DFT results

GeSn6C (R3m), at 2 GPa by MS0 → computed band gap 0.00 eV